Calculations on Sr2CuO2F2 [I4/mmm] with r2SCAN yield a me* (DOS) of 2.8 m₀, a conduction-band effective DOS at 300 K of 1.1e+20 per cm³, an energy separation to the next conduction band of the same spin of 3.99 eV, a hole effective mass mh* of 0.52 m₀, a hole DOS effective mass of 2.8 m₀ and a 300 K effective density of valence-band states NV of 1.2e+20 per cm³. Calculations on Cr3RbO8 [C2/m] with r2SCAN+U yield an electron effective mass m* of 5.20 m₀. Calculations on Np3CeK3S8 [R-3m] with r2SCAN+rVV10 yield a DOS at the Fermi level of 0.56 per eV per atom. With r2SCAN+rVV10, we obtain for C20H10Br2O5 [Cc] a minimum carbon–hydrogen bond distance d_min of 1.07 Å, a shortest C–C distance of 1.36 Å, a minimum carbon–oxygen bond distance d_min of 1.36 Å and a minimum carbon–bromine bond distance d_min of 1.87 Å. With r2SCAN, we obtain for AlFeCsH6 [P312] an occupation n_5p per Cs atom of 5.9, an occupied Cs 5p band center relative to the valence band maximum of -9.56 eV, an occupation n_3d per Fe atom of 7.2, an occupied Fe 3d band center relative to the valence band maximum of -0.90 eV, an occupation n_3p per Al atom of 1.8 and an occupied Al 3p band center relative to the valence band maximum of -4.51 eV. Calculations on La2Cu2SnGe [P-6m2] with r2SCAN yield a Ge-4p N(EF) per eV per Ge atom of 0.094. With r2SCAN, we obtain for CoPt14Cu [Amm2] a magnetic moment of 0.00 μ_B/atom. Calculations on CuNi8Co4 [C2/m] with r2SCAN yield a DOS at the Fermi level of 0.89 per eV per atom. Calculations on SrMgAl [Pnma] with r2SCAN yield a Sr-4d N(EF) per eV per Sr atom of 0.73 and an Al-3p N(EF) per eV per Al atom of 1.30. Calculations on ThSr2F8 [I4/mmm] with r2SCAN yield a me* in the ab plane of 12 m₀ and an effective electron mass in the c direction of 25 m₀. With HSE06, we obtain for NbInNiSe3 [P2_1/m] a calculated Eg (direct) of 0.15 eV, a calculated band gap in the presence of spin-orbit coupling of 0.05 eV and a calculated minimum direct band gap with spin-orbit coupling of 0.14 eV. Calculations on Lu2Te4O11 [C2/c] with r2SCAN yield an inverse volume compressibility of 59.2 GPa. With r2SCAN, we obtain for Sc8C3Se2 [C2/m] a Bader volume averaged over Sc sites of 14.7 Å³, a Bader volume averaged over C sites of 20.8 Å³ and a Bader volume averaged over Se sites of 29.8 Å³. Calculations on NiLi2Na2F6 [P-31m] with r2SCAN+U shifted to the HSE06 gap yield a direct absorption edge (α = 1 μm⁻¹) of 6.70 eV, a calculated absorption onset relative to the band gap of 0.10 eV, a direct absorption edge (α = 10 μm⁻¹) of 8.15 eV, a 589 nm absorption coefficient due to k-conserving transitions of 0.00 per μm and a photovoltaic efficiency limit of a 0.5 μm film from direct optical transitions of 0.0 %. Calculations on CrSr5N5 [C2/m] with r2SCAN yield a shear modulus of elasticity of 27.3 GPa, a Young's modulus E of 68.9 GPa, a ν of 0.26, a density of 3.96 g cm⁻³, an inverse volume compressibility of 47.5 GPa and a Ranganathan–Ostoja-Starzewski anisotropy index of 0.76. With r2SCAN, we obtain for Fe2Ni [P-3m1] an intensity reflection coefficient at 450 nm of 57 %, an intensity reflection coefficient at 550 nm of 57 %, an intensity reflection coefficient at 633 nm of 62 % and an intensity reflection coefficient at 650 nm of 63 %.